Calculated properties

## KBiSTe (space group R3m), R3m order with 50% unlike pairs
HSE results
volume: 32.2 Å³ per atom